{"formula": "stack of monoclinic HfO2(001) between TiN(111) electrodes", "case": "at interface 1", "xc": "LAK", "remark": "one small model of the interface; the same calculation in HSE06 failed its lab check on electron barriers", "hole barrier from the Fermi level to the oxide's VBM [eV]": 4.22}
{"formula": "amorphous Al2O3 layer between (001)-oriented TaN electrodes with an added O coverage of 4.8 nm⁻²", "case": "at interface 1", "xc": "DFT (PBEsol)", "remark": "one small model of the interface; the same calculation in HSE06 failed its lab check on electron barriers", "hole barrier from the Fermi level to the oxide's VBM [eV]": 2.86}